Simulation summary

[LDA] SrAg₂SiTe₄ [I222, orthorhombic]: computed band gap = 0.00 eV
[PBEsol+U+D3(BJ)-ATM] LuScCu₂O₂Se₂ [P4mm, tetragonal]: computed band gap = 1.63 eV
[optB88-vdW] GePtO₄ [Cmmm, orthorhombic], using the SnPtO₄ cell parameters: computed band gap = 0.00 eV
[optB88-vdW] LaAgGa₂Al [Imm2, orthorhombic]: computed band gap = 0.00 eV